Calculated properties

Q: What does PBEsol give for Mg$_{5}$SSe$_{4}$ (R3m, no. 160)?
A: The Debye temperature derived from elastic moduli is 256.3 K.

Task: estimate the PBEsol result for Ga$_{2}$CaSiPN$_{3}$ (Cm, no. 8).
Answer: Debye temperature derived from elastic moduli 488.3 K

Q: What does PBEsol give for CaRb$_{2}$Cl$_{4}$ (I4/mmm, no. 139)?
A: The Debye temperature derived from elastic moduli is 198.8 K.

Q: What does PBE0 give for Fr$_{2}$PI$_{4}$Br (I4mm, no. 107)?
A: The Debye temperature derived from elastic moduli is 81.19 K.

Q: What does PBEsol give for AgLu$_{2}$C (R$\bar{3}$m, no. 166)?
A: The Debye temperature derived from elastic moduli is 249.9 K.

Q: What does PBEsol give for BiAg$_{5}$Ba$_{2}$S$_{6}$ (C2/m, no. 12)?
A: The Debye temperature derived from elastic moduli is 220.2 K.

Q: What does LDA give for Sc$_{2}$AsPO$_{6}$ (R3m, no. 160)?
A: The Debye temperature derived from elastic moduli is 408.2 K.

Q: What does PBEsol give for AgPd$_{2}$Sc (P4/mmm, no. 123)?
A: The Debye temperature derived from elastic moduli is 339.5 K.

Q: What does PBEsol give for AlInLa$_{2}$ (P4/mmm, no. 123)?
A: The Debye temperature derived from elastic moduli is 222.2 K.

Q: What does PBEsol give for Cs$_{2}$SI$_{2}$Cl$_{2}$Br$_{2}$ (Fmmm, no. 69)?
A: The Debye temperature derived from elastic moduli is 140.0 K.

Task: estimate the PBEsol result for HgPbSSe (P3m1, no. 156).
Answer: Debye temperature derived from elastic moduli 153.8 K

Task: estimate the LDA result for Zn$_{2}$HgCdTe$_{4}$ (I$\bar{4}$, no. 82).
Answer: Debye temperature derived from elastic moduli 187.6 K